Calculated properties

CuAuCdSiTe₄ (I4̄)
functional: r2SCAN+rVV10
volume: 28.9 Å³ per atom

TaNb₃ (P2/m)
functional: PET-MAD-S 1.6 (machine-learned potential)
bulk modulus: 111 GPa

InAl₃Sb₂As₂ (Cm), under biaxial strain of -0.8% in the (010) plane
functional: TASK
calculated band gap: 1.28 eV

Fe₆BGe₂ (P6̄2m)
functional: PBEsol
energy of formation: -0.23 eV per atom